First-principles data

With scalar-relativistic r2SCAN, we obtain for an isolated system of one neutral strontium atom and one neutral tantalum atom (lowest electronic state found, positive if the Ta end is positive) a dipole moment (2.4 Å apart) of -3.13 D and a dipole moment (2.6 Å apart) of -2.36 D.

With scalar-relativistic r2SCAN, we obtain for an isolated pair of neutral Ni and Hg atoms (lowest electronic state found, positive if the Hg end is positive) a dipole moment (0.8 Å apart) of 3.58 D, a dipole moment (0.9 Å apart) of 0.94 D, a dipole moment (1 Å apart) of 1.16 D, a dipole moment (1.1 Å apart) of 0.73 D, a dipole moment (1.2 Å apart) of 1.96 D and a dipole moment (1.3 Å apart) of 0.76 D.

With ωB97M-V without VV10//ωB97X-D3(BJ), we obtain for gaseous PdCp(allyl) (name: (allyl)(cyclopentadienyl)palladium) a dipole moment of 1.45 D.

With PBE0-D3(BJ), we obtain for gaseous PH2Et a dipole moment of 1.33 D, a HOMO energy of -7.12 eV, a theoretical HOMO-LUMO gap of 6.87 eV, a zero-point energy of 218.7 kJ/mol, a standard entropy at 298 K of 289 J/(mol K) and a harmonic wavenumber of the strongest infrared band of 2385 cm-1.

With PBE0-D3(BJ), we obtain for gaseous Ru(dmamp)2 (dmamp: 1-dimethylamino-2-methyl-2-propoxo) a dipole moment of 0.01 D, a HOMO energy of -4.51 eV, a theoretical HOMO-LUMO gap of 3.38 eV, a zero-point energy of 1053.9 kJ/mol, a standard entropy at 298 K of 610 J/(mol K) and a harmonic wavenumber of the strongest infrared band of 3007 cm-1.

Calculations on gaseous Zr(SiMe3)(NMe2)3 with PBE0-D3(BJ) yield a dipole moment of 2.85 D, a HOMO energy of -5.48 eV, a theoretical HOMO-LUMO gap of 5.11 eV, a zero-point energy of 932.0 kJ/mol, a standard entropy at 298 K of 676 J/(mol K) and a harmonic wavenumber of the strongest infrared band of 2974 cm-1.

Calculations on gaseous Ni(CH3)Cp with ωB97X-D3(BJ) yield a dipole moment of 1.49 D.

Calculations on gaseous Ti(NHMe)(NMe2)3 with PBE0-D3(BJ) yield a dipole moment of 0.48 D, a HOMO energy of -5.82 eV, a theoretical HOMO-LUMO gap of 5.41 eV, a zero-point energy of 781.8 kJ/mol, a standard entropy at 298 K of 594 J/(mol K) and a harmonic wavenumber of the strongest infrared band of 2966 cm-1.

Calculations on gaseous FeI(CO) (name: carbonyliodoiron) with ωB97M-V without VV10//ωB97X-D3(BJ) yield a dipole moment of 3.45 D.

With scalar-relativistic r2SCAN, we obtain for an isolated pair of neutral N and Pt atoms (lowest electronic state found, positive if the Pt end is positive) a dipole moment (1.1 Å apart) of -1.29 D, a dipole moment (1.2 Å apart) of -0.49 D, a dipole moment (1.3 Å apart) of 0.24 D, a dipole moment (1.4 Å apart) of 0.83 D and a dipole moment (1.5 Å apart) of 1.28 D.

Calculations on gaseous Al(acac)Cl2 (acac: acetylacetonate) with ωB97X-D3(BJ) yield a dipole moment of 7.40 D.

Calculations on gaseous Ir(hfac)(C2H4)2 (name: bis(ethylene)(hexafluoroacetylacetonato)iridium) with ωB97M-V without VV10//ωB97X-D3(BJ) yield a dipole moment of 1.31 D.